compound  space group  case  theory  remark  result
clean Ru(0001)  -  surface Ru atom (bonded to H and 9 Ru, and to N of the adsorbate; 0.1 Å above the adsorbate-free surface's top heavy atom) beside the adsorbed product of the step NH3 → NH2* + H* (NH3 dissociates at a bond to H), adsorption density 0.99 nm⁻²  r²SCAN on r²SCAN+rVV10 geometries  the product may have lower forms  ground-state QTAIM charge of Ru 0.21 e; Bader charge on Ru in the core-hole state, including the charge of the hole -0.09 e
ruthenium aluminide (RuAl)  Pm-3m  substitutional Ru on the Al site at the [001](110) unstable stacking fault  r2SCAN meta-GGA  this method probably overstates the magnetism  Q_Bader(Ru), site nearest the fault plane -0.03 e; shortest interatomic distance from Ru at the site adjacent to the fault plane (closest site) 2.46 Å; net atomic charge of Ru from Bader analysis, far from the fault 0.07 e; dNN(Ru) far from the fault 2.593 Å